First-principles data

Task: estimate the r²SCAN result for Au₂CdBi intermetallic (space group P6̄m2, No. 187).
Answer: magnetic moment 0.0 Bohr magnetons per atom

Task: estimate the r²SCAN result for NaH (space group P63/mmc).
Answer: magnetic moment 0.0 Bohr magnetons per atom

Task: estimate the PBE result for the calcium yttrium sulfide Ca₂Y₂S₅ (space group C2/m, No. 12).
Answer: magnetic moment 0.0 Bohr magnetons per atom

Task: estimate the HSE06 result for K₂Na₄(O₂)₃ (space group P6̄m2, No. 187).
Answer: magnetic moment 0.0 Bohr magnetons per atom

Task: estimate the r²SCAN result for SrRhPdHg (space group R3m).
Answer: magnetic moment 0.0 Bohr magnetons per atom

Q: What does r2SCAN0 give for hexagonal CsMgCl₃?
A: The magnetic moment is 0.0 Bohr magnetons per atom.

Task: estimate the PBE result for Hf₂TaB₂C₂ (space group Immm, No. 71).
Answer: magnetic moment 0.0 Bohr magnetons per atom

Q: What does PBE give for the rubidium lutetium chloride Rb₃LuCl₆ (space group P2₁/c, No. 14)?
A: The magnetic moment is 0.0 Bohr magnetons per atom.